Calculated properties

1. OH-terminated α-cristobalite SiO2(101) with 4.9 single Si-OH groups per nm², band of the Si-O stretch of O bonded to Mo and Si (mixed with the Mo-O stretch of O bonded to Mo and Si; one mode per cell) at the reacting site after the step O-MoCl4* + NH3 → O-MoCl3(NH2)* + HCl (earlier: MoCl5 binds at O-H and loses Cl as HCl), in-plane cell area of 1.6 nm²: r2SCAN+rVV10 (remark: such values missed their lab check in r2SCAN+rVV10; the product may have lower forms) harmonic vibrational frequency 970 cm^-1, harmonic freq. (deuterated, H → D) 969 cm^-1